GaScO3 [#15], (001) slab, 10.6 Å thick film by DFT-PBEsol => surface energy 1.34 J/m2
NpLi2Na2O5 [#8], (010) slab, 4.5 Å thick film by PBEsol+U (remark: doubtful: it includes the strain energy of another functional's geometry) => surface energy 0.51 J/m2
In2Ag2Au3 [#12], (100) slab, 11.8 Å thick film by DFT (r2SCAN) (remark: doubtful: it includes the strain energy of another functional's geometry) => surface energy 0.65 J/m2
MoGeO2 [#166], (11-20) slab, 5.6 Å thick film by vdW-DF2 (remark: doubtful: it includes the strain energy of another functional's geometry) => surface energy 0.72 J/m2
Mo8W3Ta [#71], (001) slab, 9.4 Å thick film by hybrid DFT (HSE06) (remark: doubtful: it includes the strain energy of another functional's geometry) => surface energy 3.81 J/m2
BeHgZnTe3 [Imm2], (010) surface, 4.3 Å film by DFT (LDA) (remark: doubtful: it includes the strain energy of another functional's geometry) => surface energy 0.40 J/m2
Zn5Pt6Mn [#65], (010) slab, 12.0 Å thick film by hybrid DFT (HSE06) (remark: not the ground state; doubtful: it includes the strain energy of another functional's geometry) => surface energy 1.69 J/m2
Al5AgCo4 [#123], (110) slab, 4.0 Å thick film by PET-OMat-S (machine-learned potential) => surface energy 1.82 J/m2
Sn2Ir2Ba [#139], (101) slab, 4.2 Å thick film by PET-MAD-S 1.6 (machine-learned potential) => surface energy 0.96 J/m2
GaAgSTe [#9], (010) slab, 8.4 Å thick film by MACE-MPA-0 (machine-learned potential) => surface energy 0.23 J/m2
PbTe3 [#129], (100) slab, 13.4 Å thick film by optPBE-vdW (remark: doubtful: the reference from which the result counts may be unsound) => surface energy 0.26 J/m2
Hf2PdSi2 [Immm], (100) surface, 3.8 Å film by DFT-PBEsol => surface energy 2.32 J/m2